Computed values

crystal & space group & case & theory & remark & result \\
\hline
tetragonal Nb₄N₃ & I4/mmm, No. 139 & vacancy-assisted Y migration, substituting for Nb, as a complex with a vacant Nb site & r2SCAN & - & QTAIM charge of Y in the ground-state configuration 1.71 e; Y magnetic moment in the lowest-energy configuration 0 μ_B; defect-induced volume change upon relaxation, lowest-energy state 3.3 Å^3; nearest yttrium-nitrogen separation in the lowest-energy state 2.28 Å \\
amorphous Ta₅₀C₂₅N₂₅ with one added Y atom & - & inserted into the largest voids, then relaxed, average over sites & r2SCAN & a learned potential made the glass & q_Bader(Y) at the lowest-barrier saddle point 1.59 e; volume of the Bader basin of Y at the easiest hop's saddle 13.8 Å^3; Y magmom at the transition state of the easiest hop 0 μ_B; distance from Y to its nearest atom at the easiest hop's saddle 2.24 Å \\
an extra Y atom in amorphous W64B20N16 & - & relaxed from the largest voids, mean over sites & r2SCAN & a learned potential made the glass & q_Bader(Y) at the lowest-barrier saddle point 1.57 e; volume of the Bader basin of Y at the easiest hop's saddle 12.7 Å^3; Y magmom at the transition state of the easiest hop 0 μ_B; distance from Y to its nearest atom at the easiest hop's saddle 2.21 Å \\
amorphous ZrB₂ with one added Y atom & - & inserted into the largest voids, then relaxed, average over sites & r2SCAN & a learned potential made the glass & Bader charge of Y at its equilibrium site 1.34 e; Bader volume of Y at its equilibrium site 14.5 Å^3; Y magnetic moment at the energy minimum 0 μ_B; equilibrium distance between Y and the closest atom 2.46 Å \\
α-tin monoxide & P4/nmm, No. 129 & Y_Sn–Y_Sn, charge 0, atom: Y with 5 O at 2.10 to 2.26 Å, part of the defect & r2SCAN & - & net Bader charge on Y in the ground state 2.17 e \\